First-principles data

Formula  Space group  System  Theory  Remark  Result
amorphous In-Ga-Zn oxide (In:Ga:Zn = 1:4:1)  -  O atom (bonded to 1 In, 1 Ga and 1 Zn; 3.46 Å from the defect) at an O vacancy (charge 0; the missing O was bonded to 2 Ga; nearest metals Ga at 1.7 Å, Ga at 1.7 Å, Zn at 2.7 Å, Ga at 2.9 Å and Zn at 3.1 Å)  r2SCAN  not checked against measurements; a learned potential made the glass; with the core hole its sign may differ  initial-state O 1s binding-energy shift (relative to its element's mean in the defect-free film) -0.32 eV; initial-state O 1s binding-energy shift (relative to the same atom without the defect) 0.12 eV
monoclinic ZrO2  P21/c  Cu on Zr's site, net spin 1 μB at charge -2 and 0 μB at charge -3  r2SCAN  such barriers missed their lab check, and real ones can be far lower  classical capture barrier from the configuration-coordinate curves (electron capture at charge -2) 0.00 eV; Marcus capture barrier (electron capture at charge -2) 0.00 eV
gas-phase formation of TaH4(CH3O) and AlH2(CH3O) from TaH3(CH3O)2 and AlH3 via ligand exchange  -  -  transition-state theory with Eckart tunneling on ωB97M-V//ωB97X-D3(BJ)  not checked against measurements; in ωB97M-V at 300 °C it's limited by the products' separation, so only an upper bound; overstated, as the saddle lies below the reactants; the pair may be trapped as a complex  log10 of the reaction probability per collision (100 °C, high-pressure limit) -8.8; log10 of the reaction probability per collision (200 °C, high-pressure limit) -6.6; log10 of the reaction probability per collision (300 °C, high-pressure limit) -5.1; log10 of the reaction probability per collision (400 °C, high-pressure limit) -4.1
Cu(111) clean surface  -  reaction Me* + H* → CH4 (ligand's removal by adsorbed hydrogen; following CH4 → Me* + H*), slab model with a 0.88 nm² lateral cell  transition-state theory on r2SCAN+rVV10  not checked against measurements  log10 of the rate constant of crossing the barrier in s⁻¹ (100 °C) 0.3; log10 of the rate constant of crossing the barrier in s⁻¹ (200 °C) 3.2; log10 of the rate constant of crossing the barrier in s⁻¹ (300 °C) 5.0; log10 of the rate constant of crossing the barrier in s⁻¹ (400 °C) 6.3
F in an interstitial site at the (111) twin boundary of MnP-structured NiSi  -  one segregated atom for every 1.14 nm² of boundary  RPBE  not checked against measurements; the cut leaves faces that lie above the crystal's plain ones  Rice-Wang change in the work of separation per solute atom (negative if embrittling) (solute left where the cleavage finds it) -2.24 eV
4H-SiC  -  Mg–S defect pair (MgSi–SC), 4H polytype, charge 0, C3v symmetry, atom: the defect's Mg, with 4 C and 1 S as neighbours  r2SCAN  -  single-atom (Einstein) wavenumber (stiffest axis, with all other atoms held) 458 cm-1; single-atom (Einstein) wavenumber (middle axis, with all other atoms held) 458 cm-1; single-atom (Einstein) wavenumber (softest axis, with all other atoms held) 356 cm-1
free-standing Hf0.5Zr0.5O2 slab (parent phase: monoclinic P21/c, orientation: (-111), cation layers: 6)  -  Hf and Zr in alternate planes, 2×1 cell, bare, doped with 2 La for Hf and 1 O vacancy per 88 Å² cell, dopants in the second cation layer  PBEsol on r2SCAN+rVV10 geometries  not checked against measurements  solution energy (taking up hexagonal La2O3 and giving off monoclinic HfO2) 0.822 eV per La; change on doping in the vacuum-level step (face near the dopants minus far face) -0.15 eV
alpha-quartz SiO2  P3_221  C–F defect pair (CSi–FO), N↑ − N↓ equivalent to 0 μB at q = +1 and 1 μB at q = 0, higher-lying local minimum at q = 0  HSE06  such values missed their lab check  emission width at 0 K (hole capture at charge 0) 0.92 eV
polar orthorhombic HfO2  Pca2_1  F–N defect pair (FO–NO), charge -1, spin 1/2, on the O site with 3 Hf at a mean 2.10 Å and the O site with 4 Hf at a mean 2.18 Å, about C1 symmetry, nucleus: Hf with 6 O at 2.07 to 2.42 Å and 1 F at 2.15 Å, with the most spin  DD-PBE0 on HSE06 geometries  hardly checked against measurements for such a metal; this charge is never the stable one; the electron may be partly the host's own; the orbital term is left out, and may be large; the isotropic part lacks core polarization  isotropic ¹⁷⁷Hf hyperfine coupling a -7.09 MHz; axial ¹⁷⁷Hf hyperfine coupling b (A∥ = a + 2b) 6.74 MHz
TaN  P-62m  K at the Ta position (KTa), lowest-energy inequivalent site  RPBE on r2SCAN geometries  not checked against measurements; may not be converged with the cell's size  solution energy (against bulk K and bulk Ta) 5.18 eV
CH3C(CH2)(CH3)NH2 on Pt(111)  -  -  rev-vdW-DF2  -  net Bader charge on the adsorbate 0.23 e; work function change on adsorption (one adsorbate per 1.29 nm²) -1.26 eV; highest harmonic wavenumber of the adsorbate 3368 cm-1
bromellite (BeO)  -  As in an interstitial position (As_i), q = +3, n_def = 1 × 10²⁰ cm⁻³, no scattering by free carriers  r2SCAN + T-matrix and Boltzmann transport  this method missed its lab check on dopants that give free carriers; the defect's scattering is probably a little low  mean phonon-defect scattering rate from the force-constant change alone (3 THz) 3.3 ns⁻¹; mean phonon-defect scattering rate from the force-constant change alone (4 THz) 12 ns⁻¹; mean phonon-defect scattering rate from the force-constant change alone (6 THz) 170 ns⁻¹; mean phonon-defect scattering rate from the force-constant change alone (8 THz) 270 ns⁻¹; mean phonon-defect scattering rate from the force-constant change alone (12 THz) 260 ns⁻¹; mean phonon-defect scattering rate from the force-constant change alone (16 THz) 300 ns⁻¹
boron interstitial in amorphous Ru80P20  -  inserted into the largest voids, then relaxed, average over sites  r2SCAN  a learned potential made the glass  Bader charge of B (at rest) -0.07 e; Bader volume of B (at rest) 6.8 Å³; magnetic moment of B (at rest) 0 μB; distance from B to its nearest atom (at rest) 2.10 Å
one adsorbed Cl atom on an Au(100) substrate  -  -  PBEsol  not checked against measurements  adsorption energy from the free atom (negative if bound) -2.937 eV
O vacancy in the interfacial region of orthorhombic HfO2(100) on amorphous SiO2  -  0.3 Å into the orthorhombic HfO2 from interface 1, total charge 0, reaction: the O vacancy + H2 → 2 H on its cations  r2SCAN  one path at one site in one model; the bonds that change differ from those named; not checked against measurements  energy of the initial state relative to the neutral site alone and H2 in the gas 0.13 eV; energy of the transition state relative to the neutral site alone and H2 in the gas 1.46 eV; energy of the final state relative to the neutral site alone and H2 in the gas -0.39 eV
CH3CH2OH adsorbate on Rh(111) with a preadsorbed Me-amd density of 2.5 nm⁻²  -  1.57 nm² cell, Me-amd: N,N'-dimethylacetamidinate  r2SCAN+rVV10//rev-vdW-DF2  the same calculation in rev-vdW-DF2 missed its lab check on clean surfaces; the slab's lower magnetic state isn't used  adsorption energy (negative if bound) -0.94 eV